Computed values

According to PBEsol on r2SCAN+rVV10 geometries, a free-standing (101) slab of polar orthorhombic (Pca21) Hf$_{0.5}$Zr$_{0.5}$O$_2$ with 12 cation layers ((1×2) slab polarized along c, alternating planes of hafnium and zirconium, 1 O²⁻ per 74 Å² cell taken from the negative face and placed on the positive face) (remark: not checked against measurements; the bare film is only metastable) has an energy change from the bare film (per pair of charges put on the faces, negative if favorable) of -2.233 eV.
At the PBEsol on r2SCAN+rVV10 geometries level, a free-standing (001) film of 2 cation layers cut from monoclinic (P21/c) ZrO2 (with 2 × (O replaced by 2 F) on each face per 27 Å² cell) (remark: not checked against measurements; the bare film is only metastable) shows an energy change from the bare film (per O replaced by 2 F, taking up HF and giving off H2O, negative if favorable) of -2.227 eV.
At the r2SCAN+rVV10 level, an isolated HfO$_2$(101) slab of 6 cation layers cleaved from the bulk polar orthorhombic Pmn21 phase (3.4 × 5.1 × 3.8 Å indexing cell, 1 H$_2$O adsorbed per 26 Å² cell on both top and bottom faces, faces labelled by as-cut polarization) (remark: this method missed its lab check; the film left that phase as it relaxed, and what it became depends on the search; rough, as the bare film leaves this phase) shows an energy change from the bare film (per H2O taken up, negative if favorable) of -1.874 eV.